DFT results

Ti2HfIr2CoAlGa (I212121); PET-OMat-S (machine-learned potential) (remark: doubtful: it relaxed to a cell whose proportions differ from the given one's by over 8%); bulk modulus B0 163 GPa
Ti3SnC (P4/mbm); PET-MAD-S 1.6 (machine-learned potential) (remark: doubtful); bulk modulus B0 141 GPa
Hf3Ta4C7 (hafnium tantalum carbide) (R-3m); PBEsol; bulk modulus B0 301 GPa
Ti-Fe-Ru-Al compound Ti4FeRu3Al8 (P-43m); MACE-MPA-0+D3(BJ) (machine-learned potential); bulk modulus B0 182 GPa
ordered Cd0.125Hg0.125Zn0.75Te0.375Se0.625 (Cm); MACE-MPA-0 (machine-learned potential); bulk modulus B0 46 GPa
Sr-La-Mg-In compound Sr3LaMgIn3 (R3m); PET-MAD-S 1.6 (machine-learned potential); bulk modulus B0 32 GPa
Fe2Pd5 (C2/c); EAM (force field); bulk modulus B0 186 GPa
Ag-Cu compound AgCu8 (R-3); PET-MAD-S 1.6 (machine-learned potential); bulk modulus B0 128 GPa
Y3ScAl2N6 (C2/m); PBEsol; bulk modulus B0 167 GPa
Ag3AuHg4S4 (silver gold mercury sulfide) (P-1); MACE-MPA-0 (machine-learned potential); bulk modulus B0 18 GPa
Co2Ni5Pt3Cu6 (P1); EAM (force field); bulk modulus B0 169 GPa
V-Mo-Rh compound V3Mo2Rh (P4/mmm); PBEsol; bulk modulus B0 243 GPa